r2SCAN gives an O atom (bonded to 1 In and 2 Ga; 3.99 Å from the defect) (the higher in shift of 2 such) at interstitial H (charge +1; as a hydroxyl; nearest metals Ga at 2.4 Å, Ga at 2.6 Å, Ga at 2.7 Å, In at 2.8 Å and In at 2.9 Å) in amorphous In-Ga-O with In:Ga = 1:5 (remark: not checked against measurements; a learned potential made the glass; without the cell's charged background, about 0.2 eV higher per unit of positive charge; with the core hole its sign may differ) an O 1s XPS binding energy shift (initial-state approximation) referenced to the mean of all O sites in the defect-free film of 0.38 eV and a defect-induced initial-state shift in the O 1s binding energy of the same atom of 0.01 eV.
r2SCAN gives an O atom (bonded to 2 In and 2 Zn; 3.40 Å from the defect) at interstitial H (charge -1; as a hydroxyl; nearest metals Zn at 2.4 Å, In at 2.8 Å, In at 2.9 Å, In at 3.0 Å and In at 3.1 Å) in amorphous In-Zn oxide (In:Zn = 2:1) (remark: not checked against measurements; a learned potential made the glass; metals trap two of the electrons, and in HSE06 such forms are almost never as stable as charge +1; without the cell's charged background, about 0.2 eV higher per unit of positive charge; with the core hole its sign may differ) an O 1s XPS binding energy shift (initial-state approximation) referenced to the mean of all O sites in the defect-free film of 0.26 eV and a defect-induced initial-state shift in the O 1s binding energy of the same atom of 0.14 eV.
r2SCAN gives an O atom (bonded to 4 Zn; 3.47 Å from the defect) at interstitial H (charge -1; as H on metal; nearest metals Zn at 1.6 Å, Zn at 1.7 Å, Zn at 2.9 Å, Zn at 3.2 Å and Zn at 3.2 Å) in amorphous In-Zn oxide (In:Zn = 1:5) (remark: not checked against measurements; a learned potential made the glass; usually not the lowest form at this charge; includes a lasting rearrangement of the glass; without the cell's charged background, about 0.2 eV higher per unit of positive charge; with the core hole its sign may differ) an O 1s XPS binding energy shift (initial-state approximation) referenced to the mean of all O sites in the defect-free film of 0.16 eV and a defect-induced initial-state shift in the O 1s binding energy of the same atom of 0.04 eV.
r2SCAN gives an O atom (bonded to 2 Ga and 1 Zn; to 2 Ga and 2 Zn without the defect; 3.15 Å from the defect) at an O vacancy (charge +2; the missing O was bonded to 1 Ga and 3 Zn; nearest metals Zn at 2.0 Å, Zn at 2.0 Å, Ga at 2.2 Å, Zn at 2.8 Å and Ga at 3.0 Å) in amorphous mixed oxide of indium, gallium and zinc in the atomic proportions 1:3:6 (remark: not checked against measurements; a learned potential made the glass; includes a lasting rearrangement of the glass; without the cell's charged background, about 0.2 eV higher per unit of positive charge; with the core hole its sign may differ) an O 1s XPS binding energy shift (initial-state approximation) referenced to the mean of all O sites in the defect-free film of 0.68 eV and a defect-induced initial-state shift in the O 1s binding energy of the same atom of -0.37 eV.
r2SCAN gives an O atom (bonded to 3 Ga; 2.49 Å from the defect) at an O vacancy with one H 2.0 Å away (charge -1; as H on metal; the missing O was bonded to 2 Ga and 2 Zn; the metals nearest to the vacant site are Ga at 1.5 Å, Zn at 1.6 Å, Ga at 2.0 Å, Zn at 2.7 Å and Zn at 2.8 Å) in amorphous Ga-Zn-O with Ga:Zn = 2:1 (remark: not checked against measurements; a learned potential made the glass; metals trap two of the electrons; without the cell's charged background, about 0.2 eV higher per unit of positive charge; with the core hole its sign may differ) an O 1s XPS binding energy shift (initial-state approximation) referenced to the mean of all O sites in the defect-free film of -0.53 eV and a defect-induced initial-state shift in the O 1s binding energy of the same atom of -0.15 eV.
r2SCAN predicts that an O atom (bonded to 2 In, 1 Ga and 1 Zn; 3.82 Å from the defect) at interstitial H (charge +1; as a hydroxyl; nearest metals Ga at 2.4 Å, Ga at 2.6 Å, In at 2.7 Å, Ga at 2.8 Å and Ga at 3.0 Å) in amorphous In-Ga-Zn oxide (In:Ga:Zn = 2:3:1) (remark: not checked against measurements; a learned potential made the glass; without the cell's charged background, about 0.2 eV higher per unit of positive charge; with the core hole its sign may differ) has an O 1s XPS binding energy shift (initial-state approximation) referenced to the mean of all O sites in the defect-free film of 0.00 eV and a defect-induced initial-state shift in the O 1s binding energy of the same atom of 0.10 eV.
r2SCAN gives an O atom (bonded to 4 Zn; 3.48 Å from the defect) at interstitial H (charge +1; as a hydroxyl; nearest metals Zn at 2.5 Å, Zn at 2.5 Å, Zn at 2.6 Å, Zn at 2.8 Å and Zn at 2.9 Å) in amorphous Ga-Zn-O with Ga:Zn = 1:5 (remark: not checked against measurements; a learned potential made the glass; includes a lasting rearrangement of the glass; without the cell's charged background, about 0.2 eV higher per unit of positive charge; with the core hole its sign may differ) an O 1s XPS binding energy shift (initial-state approximation) referenced to the mean of all O sites in the defect-free film of -0.14 eV and a defect-induced initial-state shift in the O 1s binding energy of the same atom of -0.31 eV.
r2SCAN gives an O atom (bonded to 3 In; 2.56 Å from the defect) at interstitial H (charge -1; as a hydroxyl; nearest metals Zn at 2.5 Å, In at 2.6 Å, In at 2.8 Å, Zn at 2.8 Å and In at 3.5 Å) in amorphous In-Zn-O with In:Zn = 1:1 (remark: not checked against measurements; a learned potential made the glass; it may ionize in a larger cell; metals trap two of the electrons, and in HSE06 such forms are almost never as stable as charge +1; includes a lasting rearrangement of the glass; without the cell's charged background, about 0.2 eV higher per unit of positive charge; with the core hole its sign may differ) an O 1s XPS binding energy shift (initial-state approximation) referenced to the mean of all O sites in the defect-free film of -0.01 eV and a defect-induced initial-state shift in the O 1s binding energy of the same atom of 0.22 eV.
r2SCAN gives an O atom (bonded to 4 In; 3.09 Å from the defect) at an O vacancy holding one H (charge +1; as H on metal; the missing O was bonded to 2 In and 2 Zn; nearest metals In at 1.9 Å, Zn at 2.0 Å, Zn at 2.4 Å, In at 2.6 Å and Ga at 3.5 Å) in amorphous mixed oxide of indium, gallium and zinc in the atomic proportions 5:1:3 (remark: not checked against measurements; a learned potential made the glass; without the cell's charged background, about 0.2 eV higher per unit of positive charge; with the core hole its sign may differ) an O 1s XPS binding energy shift (initial-state approximation) referenced to the mean of all O sites in the defect-free film of 0.17 eV and a defect-induced initial-state shift in the O 1s binding energy of the same atom of -0.04 eV.
r2SCAN gives an O atom (bonded to 3 In and 1 Zn; 3.11 Å from the defect) at interstitial H (charge +1; as a hydroxyl; nearest metals In at 2.6 Å, Ga at 2.7 Å, In at 2.7 Å, In at 2.9 Å and In at 3.0 Å) in amorphous In-Ga-Zn oxide (In:Ga:Zn = 3:1:1) (remark: not checked against measurements; a learned potential made the glass; without the cell's charged background, about 0.2 eV higher per unit of positive charge; with the core hole its sign may differ) an O 1s XPS binding energy shift (initial-state approximation) referenced to the mean of all O sites in the defect-free film of 0.60 eV and a defect-induced initial-state shift in the O 1s binding energy of the same atom of 0.53 eV.
r2SCAN predicts that an O atom (bonded to 1 In and 2 Zn; 2.83 Å from the defect) at an O vacancy holding one H (charge -1; as H on metal; the missing O was bonded to 3 In and 1 Ga; nearest metals In at 2.2 Å, In at 2.6 Å, Ga at 2.7 Å, In at 2.8 Å and In at 3.3 Å) in amorphous In-Ga-Zn oxide (In:Ga:Zn = 5:1:6) (remark: not checked against measurements; a learned potential made the glass; it may ionize in a larger cell; metals trap two of the electrons, and in HSE06 such forms are almost never as stable as charge +1; without the cell's charged background, about 0.2 eV higher per unit of positive charge; with the core hole its sign may differ) has an O 1s XPS binding energy shift (initial-state approximation) referenced to the mean of all O sites in the defect-free film of -0.44 eV and a defect-induced initial-state shift in the O 1s binding energy of the same atom of 0.10 eV.
r2SCAN predicts that an O atom (bonded to 3 Ga; 3.38 Å from the defect) at an O vacancy (charge +2; the missing O was bonded to 3 Ga; nearest metals Ga at 1.9 Å, Ga at 2.8 Å, Ga at 2.9 Å, Ga at 3.1 Å and Ga at 3.6 Å) in amorphous Ga-Zn-O with Ga:Zn = 5:1 (remark: not checked against measurements; a learned potential made the glass; includes a lasting rearrangement of the glass; without the cell's charged background, about 0.2 eV higher per unit of positive charge; with the core hole its sign may differ) has an O 1s XPS binding energy shift (initial-state approximation) referenced to the mean of all O sites in the defect-free film of 0.14 eV and a defect-induced initial-state shift in the O 1s binding energy of the same atom of 0.13 eV.
r2SCAN gives an O atom (bonded to 2 Ga and 2 Zn; to 2 Ga and 1 Zn without the defect; 3.38 Å from the defect) at an O vacancy (charge +2; the missing O was bonded to 1 Ga and 2 Zn; nearest metals Zn at 1.9 Å, Ga at 2.4 Å, Zn at 2.4 Å, Ga at 2.7 Å and Zn at 2.8 Å) in amorphous Ga-Zn-O with Ga:Zn = 1:1 (remark: not checked against measurements; a learned potential made the glass; without the cell's charged background, about 0.2 eV higher per unit of positive charge; with the core hole its sign may differ) an O 1s XPS binding energy shift (initial-state approximation) referenced to the mean of all O sites in the defect-free film of 0.24 eV and a defect-induced initial-state shift in the O 1s binding energy of the same atom of 0.03 eV.
r2SCAN predicts that an O atom (bonded to 1 In, 2 Ga and 1 Zn; 3.71 Å from the defect) at interstitial H (charge +1; as a hydroxyl; nearest metals Ga at 2.4 Å, Ga at 2.5 Å, Ga at 2.5 Å, Zn at 2.6 Å and In at 3.1 Å) in amorphous mixed oxide of indium, gallium and zinc in the atomic proportions 1:3:2 (remark: not checked against measurements; a learned potential made the glass; without the cell's charged background, about 0.2 eV higher per unit of positive charge; with the core hole its sign may differ) has an O 1s XPS binding energy shift (initial-state approximation) referenced to the mean of all O sites in the defect-free film of 0.23 eV and a defect-induced initial-state shift in the O 1s binding energy of the same atom of 0.37 eV.
r2SCAN predicts that an O atom (bonded to 1 Ga and 2 Zn; 3.13 Å from the defect) at interstitial H (charge -1; as H on metal; nearest metals Zn at 1.7 Å, Ga at 1.7 Å, Ga at 2.7 Å, Zn at 2.8 Å and Zn at 3.1 Å) in amorphous Ga-Zn-O with Ga:Zn = 1:2 (remark: not checked against measurements; a learned potential made the glass; usually not the lowest form at this charge; without the cell's charged background, about 0.2 eV higher per unit of positive charge; with the core hole its sign may differ) has an O 1s XPS binding energy shift (initial-state approximation) referenced to the mean of all O sites in the defect-free film of -0.13 eV and a defect-induced initial-state shift in the O 1s binding energy of the same atom of 0.21 eV.
r2SCAN gives an O atom (bonded to 2 In and 1 Ga; to 3 In and 1 Ga without the defect; 3.07 Å from the defect) at an O vacancy with one H 3.7 Å away (charge -1; as H on metal; the missing O was bonded to 2 In and 1 Ga; the metals nearest to the vacant site are In at 2.0 Å, In at 2.0 Å, In at 3.4 Å, In at 3.4 Å and In at 3.5 Å) in amorphous In-Ga-O with In:Ga = 3:1 (remark: not checked against measurements; a learned potential made the glass; metals trap two of the electrons, and in HSE06 such forms are almost never as stable as charge +1; without the cell's charged background, about 0.2 eV higher per unit of positive charge; with the core hole its sign may differ) an O 1s XPS binding energy shift (initial-state approximation) referenced to the mean of all O sites in the defect-free film of -0.15 eV and a defect-induced initial-state shift in the O 1s binding energy of the same atom of -0.43 eV.
r2SCAN gives an O atom (bonded to 1 In, 1 Ga and 2 Zn; 2.81 Å from the defect) at an O vacancy with one H 2.7 Å away (charge -1; as H on metal; the missing O was bonded to 1 In and 3 Zn; the metals nearest to the vacant site are In at 1.4 Å, Zn at 2.2 Å, Zn at 2.4 Å, Zn at 3.0 Å and In at 3.2 Å) in amorphous InGaZnO4 (remark: not checked against measurements; a learned potential made the glass; metals trap two of the electrons, and in HSE06 such forms are almost never as stable as charge +1; includes a lasting rearrangement of the glass; without the cell's charged background, about 0.2 eV higher per unit of positive charge; with the core hole its sign may differ) an O 1s XPS binding energy shift (initial-state approximation) referenced to the mean of all O sites in the defect-free film of 0.18 eV and a defect-induced initial-state shift in the O 1s binding energy of the same atom of 0.15 eV.
r2SCAN gives an O atom (bonded to 2 In and 2 Zn; 2.79 Å from the defect) at an O vacancy with one H 3.7 Å away (charge +1; as H on metal; the missing O was bonded to 3 In and 2 Zn; the metals nearest to the vacant site are Zn at 2.2 Å, In at 2.2 Å, In at 2.3 Å, In at 2.5 Å and Zn at 2.5 Å) in amorphous In-Ga-Zn oxide (In:Ga:Zn = 2:1:3) (remark: not checked against measurements; a learned potential made the glass; without the cell's charged background, about 0.2 eV higher per unit of positive charge; with the core hole its sign may differ) an O 1s XPS binding energy shift (initial-state approximation) referenced to the mean of all O sites in the defect-free film of 0.33 eV and a defect-induced initial-state shift in the O 1s binding energy of the same atom of -0.03 eV.
r2SCAN gives an O atom (bonded to 2 In and 2 Zn; 3.73 Å from the defect) at interstitial H (charge +1; as a hydroxyl; nearest metals Zn at 2.3 Å, Zn at 2.3 Å, In at 2.5 Å, In at 2.6 Å and In at 2.7 Å) in amorphous In-Zn-O with In:Zn = 5:1 (remark: not checked against measurements; a learned potential made the glass; without the cell's charged background, about 0.2 eV higher per unit of positive charge; with the core hole its sign may differ) an O 1s XPS binding energy shift (initial-state approximation) referenced to the mean of all O sites in the defect-free film of -0.14 eV and a defect-induced initial-state shift in the O 1s binding energy of the same atom of 0.22 eV.
r2SCAN predicts that an O atom (bonded to 3 In; 3.10 Å from the defect) at interstitial H (charge +1; as a hydroxyl; nearest metals Ga at 2.6 Å, In at 2.6 Å, In at 2.8 Å, In at 3.0 Å and In at 3.3 Å) in amorphous mixed oxide of indium, gallium and zinc in the atomic proportions 4:1:1 (remark: not checked against measurements; a learned potential made the glass; the structure isn't a minimum in HSE06; includes a lasting rearrangement of the glass; without the cell's charged background, about 0.2 eV higher per unit of positive charge; with the core hole its sign may differ) has an O 1s XPS binding energy shift (initial-state approximation) referenced to the mean of all O sites in the defect-free film of -0.55 eV and a defect-induced initial-state shift in the O 1s binding energy of the same atom of 0.02 eV.
r2SCAN gives an O atom (bonded to 4 In; 3.62 Å from the defect) at interstitial H (charge +1; as a hydroxyl; nearest metals Ga at 2.4 Å, In at 2.6 Å, Ga at 2.9 Å, In at 2.9 Å and In at 3.1 Å) in amorphous In-Ga oxide (In:Ga = 2:1) (remark: not checked against measurements; a learned potential made the glass; without the cell's charged background, about 0.2 eV higher per unit of positive charge; with the core hole its sign may differ) an O 1s XPS binding energy shift (initial-state approximation) referenced to the mean of all O sites in the defect-free film of 0.21 eV and a defect-induced initial-state shift in the O 1s binding energy of the same atom of 0.02 eV.
r2SCAN gives an O atom (bonded to 1 In, 1 Ga and 1 Zn; 2.76 Å from the defect) at an O vacancy holding one H (charge -1; as H on metal; the missing O was bonded to 1 In, 1 Ga and 1 Zn; nearest metals Zn at 1.5 Å, Ga at 1.8 Å, In at 2.0 Å, Ga at 2.7 Å and Zn at 3.5 Å) in amorphous mixed oxide of indium, gallium and zinc in the atomic proportions 2:1:1 (remark: not checked against measurements; a learned potential made the glass; the structure isn't a minimum in HSE06; it may ionize in a larger cell; metals trap two of the electrons, and in HSE06 such forms are almost never as stable as charge +1; without the cell's charged background, about 0.2 eV higher per unit of positive charge; with the core hole its sign may differ) an O 1s XPS binding energy shift (initial-state approximation) referenced to the mean of all O sites in the defect-free film of -0.25 eV and a defect-induced initial-state shift in the O 1s binding energy of the same atom of 0.28 eV.
r2SCAN predicts that an O atom (bonded to 2 In and 1 Ga; to 2 In, 1 Ga and 1 Zn without the defect; 2.51 Å from the defect) at an O vacancy (charge +2; the missing O was bonded to 1 In and 3 Ga; nearest metals Ga at 2.1 Å, Ga at 2.2 Å, Ga at 2.3 Å, In at 2.5 Å and Ga at 3.1 Å) in amorphous mixed oxide of indium, gallium and zinc in the atomic proportions 1:4:1 (remark: not checked against measurements; a learned potential made the glass; includes a lasting rearrangement of the glass; without the cell's charged background, about 0.2 eV higher per unit of positive charge; with the core hole its sign may differ) has an O 1s XPS binding energy shift (initial-state approximation) referenced to the mean of all O sites in the defect-free film of 0.62 eV and a defect-induced initial-state shift in the O 1s binding energy of the same atom of 0.27 eV.
r2SCAN gives an O atom (bonded to 3 In and 1 Ga; to 2 In and 1 Ga without the defect; 2.97 Å from the defect) at an O vacancy holding two H (charge 0; as two H on metals; the missing O was bonded to 3 In and 1 Ga; nearest metals In at 1.9 Å, In at 2.1 Å, Ga at 2.4 Å, In at 2.5 Å and In at 3.9 Å) in amorphous In-Ga-O with In:Ga = 1:1 (remark: not checked against measurements; a learned potential made the glass; with the core hole its sign may differ) an O 1s XPS binding energy shift (initial-state approximation) referenced to the mean of all O sites in the defect-free film of 0.28 eV and a defect-induced initial-state shift in the O 1s binding energy of the same atom of 0.31 eV.
r2SCAN gives an O atom (bonded to 1 In and 2 Ga; 3.88 Å from the defect) at interstitial H (charge -1; as a hydroxyl; nearest metals In at 2.5 Å, In at 2.5 Å, In at 2.5 Å, Ga at 2.9 Å and Ga at 3.1 Å) in amorphous In-Ga oxide (In:Ga = 1:2) (remark: not checked against measurements; a learned potential made the glass; metals trap two of the electrons, and in HSE06 such forms are almost never as stable as charge +1; includes a lasting rearrangement of the glass; without the cell's charged background, about 0.2 eV higher per unit of positive charge; with the core hole its sign may differ) an O 1s XPS binding energy shift (initial-state approximation) referenced to the mean of all O sites in the defect-free film of -0.19 eV and a defect-induced initial-state shift in the O 1s binding energy of the same atom of -0.02 eV.
r2SCAN predicts that an O atom (bonded to 2 In and 2 Zn; to 1 In and 3 Zn without the defect; 1.95 Å from the defect) at an O vacancy holding one H (charge -1; as H on metal; the missing O was bonded to 3 In and 2 Zn; nearest metals In at 1.8 Å, Zn at 2.1 Å, In at 2.3 Å, In at 2.8 Å and Zn at 2.9 Å) in amorphous In-Zn oxide (In:Zn = 1:2) (remark: not checked against measurements; a learned potential made the glass; it may ionize in a larger cell; metals trap two of the electrons, and in HSE06 such forms are almost never as stable as charge +1; without the cell's charged background, about 0.2 eV higher per unit of positive charge; with the core hole its sign may differ) has an O 1s XPS binding energy shift (initial-state approximation) referenced to the mean of all O sites in the defect-free film of 0.46 eV and a defect-induced initial-state shift in the O 1s binding energy of the same atom of 0.00 eV.
r2SCAN predicts that an O atom (bonded to 1 In and 3 Zn; 3.64 Å from the defect) at an O vacancy (charge +2; the missing O was bonded to 1 In and 3 Zn; nearest metals Zn at 2.1 Å, Zn at 2.1 Å, In at 2.5 Å, Zn at 2.8 Å and In at 3.3 Å) in amorphous In-Zn-O with In:Zn = 1:3 (remark: not checked against measurements; a learned potential made the glass; without the cell's charged background, about 0.2 eV higher per unit of positive charge; with the core hole its sign may differ) has an O 1s XPS binding energy shift (initial-state approximation) referenced to the mean of all O sites in the defect-free film of 0.08 eV and a defect-induced initial-state shift in the O 1s binding energy of the same atom of 0.07 eV.
r2SCAN predicts that an O atom (bonded to 4 In; 3.59 Å from the defect) at an O vacancy holding two H (charge +2; as one H on metal and a hydroxyl; the missing O was bonded to 4 In; nearest metals In at 2.0 Å, In at 2.3 Å, In at 2.4 Å, In at 2.9 Å and In at 4.0 Å) in non-crystalline In$_{2}$O$_{3}$ (remark: not checked against measurements; a learned potential made the glass; without the cell's charged background, about 0.2 eV higher per unit of positive charge; with the core hole its sign may differ) has an O 1s XPS binding energy shift (initial-state approximation) referenced to the mean of all O sites in the defect-free film of 0.68 eV and a defect-induced initial-state shift in the O 1s binding energy of the same atom of 0.18 eV.
r2SCAN predicts that an O atom (bonded to 2 Ga; 3.47 Å from the defect) at interstitial H (charge -1; as H on metal; nearest metals Ga at 1.5 Å, Ga at 2.2 Å, Ga at 2.7 Å, Ga at 2.8 Å and Ga at 2.9 Å) in non-crystalline Ga$_{2}$O$_{3}$ (remark: not checked against measurements; a learned potential made the glass; usually not the lowest form at this charge; without the cell's charged background, about 0.2 eV higher per unit of positive charge; with the core hole its sign may differ) has an O 1s XPS binding energy shift (initial-state approximation) referenced to the mean of all O sites in the defect-free film of -0.93 eV and a defect-induced initial-state shift in the O 1s binding energy of the same atom of 0.16 eV.
r2SCAN gives an O atom (bonded to 2 Ga and 1 Zn; 2.52 Å from the defect) at interstitial H (charge -1; as a hydroxyl; nearest metals Zn at 2.3 Å, Zn at 2.4 Å, Zn at 2.6 Å, Ga at 2.8 Å and Ga at 3.5 Å) in amorphous mixed oxide of indium, gallium and zinc in the atomic proportions 1:2:1 (remark: not checked against measurements; a learned potential made the glass; metals trap two of the electrons, and in HSE06 such forms are almost never as stable as charge +1; includes a lasting rearrangement of the glass; without the cell's charged background, about 0.2 eV higher per unit of positive charge; with the core hole its sign may differ) an O 1s XPS binding energy shift (initial-state approximation) referenced to the mean of all O sites in the defect-free film of -0.16 eV and a defect-induced initial-state shift in the O 1s binding energy of the same atom of -0.22 eV.
r2SCAN predicts that an O atom (bonded to 1 In and 2 Zn; to 1 In and 3 Zn without the defect; 2.67 Å from the defect) at an O vacancy holding one H (charge +1; as H on metal; the missing O was bonded to 1 In and 3 Zn; nearest metals Zn at 1.8 Å, Zn at 1.8 Å, Zn at 2.0 Å, In at 2.4 Å and Ga at 3.6 Å) in amorphous In-Ga-Zn oxide (In:Ga:Zn = 1:1:4) (remark: not checked against measurements; a learned potential made the glass; without the cell's charged background, about 0.2 eV higher per unit of positive charge; with the core hole its sign may differ) has an O 1s XPS binding energy shift (initial-state approximation) referenced to the mean of all O sites in the defect-free film of -0.05 eV and a defect-induced initial-state shift in the O 1s binding energy of the same atom of -0.25 eV.